{"compound": "YPtCd", "space_group": "#107", "system": "(1 1 0) surface, t_film = 7.8 Å", "method": "PBEsol", "density of states within about 0.2 eV of the Fermi level [states/eV per atom]": 0.642}
{"compound": "TaNb3N4", "space_group": "Imm2", "method": "LDA", "density of states within about 0.2 eV of the Fermi level [states/eV per atom]": 0.105}
{"compound": "MoReS4", "space_group": "C2/m", "system": "sheet, 2 layers", "method": "LDA", "density of states within about 0.2 eV of the Fermi level [states/eV per atom]": 0.458}
{"compound": "Ta2RuCo", "space_group": "#123", "system": "(1 1 0) surface, t_film = 4.3 Å", "method": "PBEsol", "density of states within about 0.2 eV of the Fermi level [states/eV per atom]": 0.833}
{"compound": "MnGaGe", "space_group": "#129", "system": "(0 0 1) surface, t_film = 17.6 Å", "method": "LDA", "density of states within about 0.2 eV of the Fermi level [states/eV per atom]": 0.645, "spin polarisation near the Fermi level [%]": -28.89, "largest spin moment on one atom [μB]": 2.124}
{"compound": "Pd2Ni3", "system": "(100) film, about 7 Å thick ({211} on the underlying cubic axes), with In for the outermost Pd", "method": "PBE", "density of states within about 0.2 eV of the Fermi level [states/eV per atom]": 1.374, "spin polarisation near the Fermi level [%]": -66.08, "largest spin moment on one atom [μB]": 0.577}
{"compound": "hcp scandium", "system": "(10-10) surface, t_film = 17.2 Å", "method": "PBE", "density of states within about 0.2 eV of the Fermi level [states/eV per atom]": 2.014}
{"compound": "ordered W0.8Mo0.2", "space_group": "#166", "system": "(0001) surface, t_film = 18.2 Å", "method": "AM05", "density of states within about 0.2 eV of the Fermi level [states/eV per atom]": 0.472}
{"compound": "TiMo2Si6", "space_group": "#21", "system": "(0 0 1) surface, t_film = 19.5 Å", "method": "LDA", "density of states within about 0.2 eV of the Fermi level [states/eV per atom]": 0.439}
{"compound": "L12 Fe3Ga", "system": "(1 1 1) surface, t_film = 4.2 Å", "method": "PBE", "density of states within about 0.2 eV of the Fermi level [states/eV per atom]": 1.137, "largest spin moment on one atom [μB]": 2.582}
{"compound": "lutetium diboride", "system": "(11-20) thin film, thickness ≈ 10 Å", "method": "r2SCAN", "density of states within about 0.2 eV of the Fermi level [states/eV per atom]": 0.382}
{"compound": "CoPtGeSi", "space_group": "#4", "system": "(1 0 0) surface, t_film = 14.4 Å", "method": "r2SCAN", "density of states within about 0.2 eV of the Fermi level [states/eV per atom]": 0.522}
{"compound": "manganese disulfide", "space_group": "#227", "system": "(0 0 1) surface, t_film = 4.7 Å", "method": "PBEsol", "density of states within about 0.2 eV of the Fermi level [states/eV per atom]": 0.538, "spin polarisation near the Fermi level [%]": -6.66, "largest spin moment on one atom [μB]": 1.545}
{"compound": "molybdenum", "system": "(1 1 0) surface, t_film = 15.4 Å", "method": "PBE", "density of states within about 0.2 eV of the Fermi level [states/eV per atom]": 0.766}
{"compound": "δ′-NbN", "space_group": "P63/mmc", "system": "(10-10) surface, 5.1 Å film", "method": "rVV10", "density of states within about 0.2 eV of the Fermi level [states/eV per atom]": 0.834}
{"compound": "Ru2CoCuAl2", "space_group": "#65", "system": "(1 0 0) surface, t_film = 4.1 Å", "method": "PBE", "density of states within about 0.2 eV of the Fermi level [states/eV per atom]": 1.101, "spin polarisation near the Fermi level [%]": -46.93, "largest spin moment on one atom [μB]": 1.493}
{"compound": "orthorhombic chromium monoboride", "system": "(0 0 1) surface, t_film = 7.3 Å", "method": "WC", "remark": "doubtful", "density of states within about 0.2 eV of the Fermi level [states/eV per atom]": 1.007}
{"compound": "Ta2NbWMo2", "space_group": "#35", "method": "PBEsol", "density of states within about 0.2 eV of the Fermi level [states/eV per atom]": 0.659, "shear modulus (Hill average) [GPa]": 82.85, "Young's modulus (Hill average) [GPa]": 223.4, "Poisson's ratio (Hill average)": 0.348, "longitudinal speed of sound in a polycrystal [km/s]": 5.033, "transverse speed of sound in a polycrystal [km/s]": 2.430}
{"compound": "rock-salt CdTe", "space_group": "Fm-3m", "system": "(110) surface, 8.6 Å film", "method": "PBE", "density of states within about 0.2 eV of the Fermi level [states/eV per atom]": 0.190}
{"compound": "FeCoO2", "space_group": "P4/mmm", "method": "PBEsol", "remark": "not the ground state", "density of states within about 0.2 eV of the Fermi level [states/eV per atom]": 0.915, "mean Fermi velocity [10⁵ m/s]": 1.427, "shear modulus (Hill average) [GPa]": 15.95, "Young's modulus (Hill average) [GPa]": 46.61, "elastic constant C11 [GPa]": 222.9, "elastic constant C12 [GPa]": 222.4}
{"compound": "HfZr2CN2", "space_group": "Imm2", "system": "(010) surface, 6.9 Å film", "method": "LDA", "density of states within about 0.2 eV of the Fermi level [states/eV per atom]": 0.296}
{"compound": "anti-rutile dititanium nitride", "system": "(0 0 1) surface, t_film = 6.1 Å", "method": "r2SCAN", "density of states within about 0.2 eV of the Fermi level [states/eV per atom]": 0.962}
{"compound": "ordered W0.5Mo0.5", "space_group": "#65", "system": "(0 1 0) surface, t_film = 11.1 Å", "method": "LDA (VWN)", "density of states within about 0.2 eV of the Fermi level [states/eV per atom]": 0.766}
{"compound": "HfTi2N3", "space_group": "P-3m1", "method": "LDA", "density of states within about 0.2 eV of the Fermi level [states/eV per atom]": 0.346}